{"formula": "gas-phase dissociation GeCl2(OtBu)⁺ → GeCl(OtBu) + Cl⁺", "xc": "ωB97M-V//ωB97X-D3(BJ)", "remark": "not checked against measurements; the ion is at best metastable", "ΔE_diss(0 K) [eV]": 7.13}
{"formula": "antiparallel bilayer of HfS2 on ZrS2 in AbC CbA stacking", "case": "stacking written from the bottom layer up, anion sites capitalized, lattice mismatch fully accommodated by strain", "xc": "rev-vdW-DF2", "remark": "not checked against measurements", "dipole potential step (upper vacuum relative to lower vacuum) [mV]": 41.2}
{"formula": "amorphous 2:2:1 indium-gallium-zinc oxide", "case": "O atom (bonded to 3 Ga at 1.85 to 1.99 Å) (the higher in coupling of 2 such), sample 7, generated by quenching, no defect introduced", "xc": "LAK on r²SCAN geometries", "remark": "such values missed their lab check; a learned potential made the glass", "NQCC C_Q for ¹⁷O [MHz]": 5.34}
{"formula": "bare TiN(100)", "case": "reaction C4H9S* → C4H9* + S* at a full inhibitor layer of butanethiol (bound by BuSH → C4H9S* + ½ H2; 5.6 per nm²), 1.78 nm² cell", "xc": "r²SCAN+rVV10", "remark": "this method missed its lab check on layers' densities and losses", "energy barrier [eV]": 2.39}
{"formula": "Dy-doped m-ZrO2 (P21/c), 6.25 cat% Dy, with 1.56% compensating O vacancies", "case": "zero pressure, one Zr30Dy2O63 SQS", "xc": "r²SCAN+rVV10", "average QTAIM atomic charge of Dy [e]": 2.20, "average QTAIM atomic charge of Zr [e]": 2.68, "average QTAIM atomic charge of O [e]": -1.34}
{"formula": "B-doped wurtzite AlN with B on 6.25% of cation sites", "case": "zero pressure, one Al45B3N48 SQS", "xc": "DFT (r2SCAN)", "remark": "the same calculation in r2SCAN+rVV10 missed its lab check", "thickness-mode electromechanical coupling coefficient kt² [%]": 5.4}
{"formula": "amorphous SiO2 with 4.1 F per nm²", "case": "reaction F* + SiMe3(NMe2) → NMe2* + SiMe3F (SiMe3(NMe2) = (dimethylamino)trimethylsilane), 1.45 nm² cell", "xc": "ωB97M-V//r²SCAN+rVV10", "remark": "r2SCAN+rVV10 missed its lab check on barriers; one patch of a glass that a learned potential made; the slab has a lower form", "activation barrier from the adsorbed state [eV]": 1.09, "transition-state energy relative to the separated reactants [eV]": 0.37}
{"formula": "loss of OH⁺ from gaseous SiF(OH)3⁺ to leave neutral SiF(OH)2", "xc": "ωB97M-V//ωB97X-D3(BJ)", "remark": "not checked against measurements", "ΔE_diss(0 K) [eV]": 7.50}
{"formula": "W", "sg": "Im-3m", "case": "Ti on W's site", "xc": "DFT (r2SCAN)", "remark": "not checked against measurements", "dissolution energy of Ti, referenced to bulk Ti [eV]": -0.81}
{"formula": "NiO(CH2CHCH2) adsorbed on the Ni(111) surface", "xc": "r²SCAN+rVV10//rev-vdW-DF2", "remark": "the same calculation in rev-vdW-DF2 missed its lab check", "energy of formation from Ni(s), CH4(g), H2O(g) and H2(g) [eV]": 2.86}
{"formula": "the gas-phase reaction In(CH2SiMe3)Cl2 → InCl2 + CH2SiMe3", "xc": "ωB97M(2)//PBE0-D3(BJ)", "remark": "not checked against measurements", "reaction enthalpy for bond cleavage at 298 K [kJ mol⁻¹]": 277.1}
{"formula": "WI adsorbate on the silicon-terminated (112) face of tetragonal-phase WSi2", "xc": "rev-vdW-DF2", "nearest-neighbour W_ads–Si_surf distance [Å]": 2.49, "shortest adsorbate-surface W-W bond length [Å]": 3.22, "d(W–I) in the adsorbate [Å]": 2.62}
{"formula": "diamond-cubic germanium", "sg": "No. 227", "case": "Cr on a lattice site (Cr_Ge), lowest-energy structure taken separately for each charge", "xc": "DFT (r2SCAN)", "acceptor ionization energy (-1/0) [eV]": 0.36, "pressure coefficient of the (0/-1) transition level relative to the valence band maximum [meV/GPa]": 7, "pressure coefficient of the (0/-1) transition level relative to the conduction band, as depth below the CBM [meV/GPa]": 40, "experimental value": "Ge (Fd-3m): defect level above the valence band = 0.12 eV (for Cr, 300 K, acceptor)"}
{"formula": "amorphous Si36N22C28H54 (SiCN:H, [H] = 39 at.%)", "case": "one CO2 molecule, min.-energy site, 1 cell, d(center–nearest atom) = 1.87 Å in pristine glass, min. contact d(O···H) = 2.57 Å", "xc": "PBE0-D3(BJ) on r²SCAN+rVV10 geometries", "remark": "not checked against measurements; the glass is a bond-switching model; for the intact gas, which may also react with the glass", "solution energy E_sol (gas-phase reference, negative = bound) [eV]": -0.31}
{"formula": "beta-Ga2O3", "sg": "C2/m", "case": "As on O's site, on the O site with 4 Ga neighbours at a mean 2.01 Å, net spin 0 μB at charge +5 and 1 μB at charge +4", "xc": "DD-r²SCAN", "remark": "it has rearranged away from the named sites; the same atoms are lower as another defect; one charge is never the lowest (negative U); an unsure charge correction; from an extrapolated curve; such barriers missed their lab check, and real ones can be far lower", "ΔEb for electron capture, q = +5 (classical, from potential energy curves along the configuration coordinate) [eV]": 0.09, "Marcus barrier for conduction-band electron capture by the +5 charge state [eV]": 0.03}
{"formula": "adsorbed H2O on an isolated S-deficient MoS2 monolayer, one out of every 16 upper-face S atoms being absent", "case": "molecular adsorbate, areal density 0.72 nm⁻²", "xc": "RPBE-D3//r²SCAN+rVV10", "remark": "not checked against measurements", "adsorption energy E_ads (negative = exothermic) [eV]": -0.18}
{"formula": "RhO2 + O⁺ + 2e⁻ channel in the electron ionization of gas-phase RhO3", "xc": "ωB97M-V//ωB97X-D3(BJ)", "remark": "not checked against measurements; unsure, as CCSD(T) disagrees; the double hybrid and the other functionals disagree; spin-contaminated", "0 K thermochemical threshold energy [eV]": 16.64}
{"formula": "diamond cubic elemental silicon", "case": "As–vacancy pair (E center) (As_Si–V_Si), charge 0, spin 1/2, about Cs symmetry, nucleus: Si with 4 Si at 2.36 Å, 3.82 Å from the atom with the most spin", "xc": "r²SCAN on HSE06 geometries", "remark": "the isotropic part lacks core polarization", "²⁹Si Fermi contact term [MHz]": -29.3, "anisotropic HF interaction constant b for ²⁹Si (defined by A∥ = a + 2b) [MHz]": -4.88}
{"formula": "reaction Ru(chd)(CO)3* → Ru(cyclo[CH2CHCHCHCHCH])(CO)3* + H* on Ru(0001) precovered with 7.5 O per nm²", "case": "1.59 nm² cell, chd: 1,3-cyclohexadiene", "xc": "RPBE//rev-vdW-DF2", "reaction barrier measured from the adsorbed reactant [eV]": 1.66, "transition-state energy relative to the gas-phase reactant [eV]": 1.61, "TS energy shift, covered minus clean surface, gas-referenced [eV]": 1.88}
{"formula": "Mo", "sg": "Im-3m", "case": "under a constant hydrostatic tension of 2 GPa, in tension along [100], other stresses relaxed, stress and strain counted from the hydrostatic state", "xc": "DFT (r2SCAN)", "deformation enthalpy at 1% elongation [meV per atom]": 1.9, "deformation enthalpy at 2.5% elongation [meV per atom]": 11.6, "deformation enthalpy at 5% elongation [meV per atom]": 44.5, "deformation enthalpy at 7.5% elongation [meV per atom]": 94.8, "deformation enthalpy at 10% elongation [meV per atom]": 157.6, "deformation enthalpy at 12.5% elongation [meV per atom]": 227.6}
{"formula": "rearranged bare monoclinic HfO2(001) after adsorption of 0.9 HF/nm²", "case": "1.05 nm² slab cell", "xc": "r²SCAN+rVV10", "remark": "from a provisional projection", "initial mean ICOHP of intact O–Hf backbonds, surface O later bonded to 1 added H [eV]": -6.89, "post-modification mean ICOHP of surviving back bonds to Hf at surface O bonded to 1 added H [eV]": -4.62}
{"formula": "surface reaction CHNH2(ads) → CNH2(ads) + H(ads) on ScSi(010) with mixed Sc/Si termination (c < a < b)", "xc": "r²SCAN+rVV10//rev-vdW-DF2", "remark": "not checked against measurements; the program warned about an electronic state", "energy change of the surface reaction, each species adsorbed on its own [eV]": -0.06}
{"formula": "O vacancy in the vicinity of the a-InGa3Zn2O8/a-HfO2 interface", "case": "layer: amorphous InGa3Zn2O8, distance from interface 1: 1.4 Å, bonded atoms: 2 Ga + 1 Hf", "xc": "TASK", "remark": "one site in one model; includes a wider rearrangement of the stack; not converged with the cell's size; a lower structure may be missing; the same calculation in HSE06 missed its lab check", "effective correlation energy U for defect charge q = +1 [eV]": -1.86}
{"formula": "Mg-doped wurtzite ZnO with Mg on 33.3% of cation sites", "case": "film orientation (0001), +1% biaxial strain, single quasi-random Zn32Mg16O48 supercell, mono-domain", "xc": "DFT-PBEsol", "remark": "not checked against measurements", "second-order elastic constant C11 [GPa]": 194, "second-order elastic constant C12 [GPa]": 111, "second-order elastic constant C13 [GPa]": 100, "second-order elastic constant C33 [GPa]": 168, "second-order elastic constant C44 [GPa]": 43}